Computed values

- V2MnCsO7 [P2/c]: PBE+U net magnetic moment 0.36 μB per atom
- SnSi2O6 [C2], -0.5% strain applied along the [100] axis: GGA-PBE longest distance from Si to its first shell of neighbours 1.641 Å, mean transverse strain 0.128 %
- AlCo2Ta [P4/mmm]: GGA-PBE density of states within about 0.2 eV of the Fermi level 0.740 states/eV per atom, mean Fermi velocity 3.573 10⁵ m/s, shear modulus (Hill average) 93.05 GPa, Young's modulus (Hill average) 241.7 GPa, elastic constant C11 309.8 GPa, elastic constant C12 142.5 GPa
- ordered Mg0.5Cd0.25Zn0.25O [P4/mmm]: SevenNet-l3i5 (machine-learned potential) volume 11.1 Å³ per atom